First-principles data

With ωB97M-V//ωB97X-D3(BJ), we obtain for gaseous Ru(CO)(tBu-dad) (name: carbonyl(1,4-di-tert-butyl-1,4-diazabutadiene)ruthenium) (remark: a ground state's spin is unsure) an energy of the optimised, rearranged cation relative to the vertically ionised molecule of -0.57 eV and an anion relaxation energy (E<sub>relaxed</sub> − E<sub>neutral</sub> geometry) of -0.61 eV.

Calculations on gaseous MgCp(SiMe3) (name: (cyclopentadienyl)(trimethylsilyl)magnesium) with ωB97M-V//ωB97X-D3(BJ) yield a cation relaxation energy (E<sub>relaxed</sub> − E<sub>neutral</sub> geometry) of -0.65 eV.

With ωB97M-V//ωB97X-D3(BJ), we obtain for gaseous InCl2(iPr-amd) (name: dichloro(N,N'-diisopropylacetamidinato)indium) a cation relaxation energy (E<sub>relaxed</sub> − E<sub>neutral</sub> geometry) of -0.33 eV.

Calculations on gaseous ScCl2(NiPr2) (name: dichloro(diisopropylamido)scandium) with ωB97M-V//ωB97X-D3(BJ) yield a cation relaxation energy (E<sub>relaxed</sub> − E<sub>neutral</sub> geometry) of -0.47 eV and an anion relaxation energy (E<sub>relaxed</sub> − E<sub>neutral</sub> geometry) of -0.86 eV.

With ωB97M-V//ωB97X-D3(BJ), we obtain for gaseous VCl3(NEt2) (name: trichloro(diethylamido)vanadium) (remark: spin-contaminated; the ion is at best metastable) a cation relaxation energy (E<sub>relaxed</sub> − E<sub>neutral</sub> geometry) of -0.25 eV.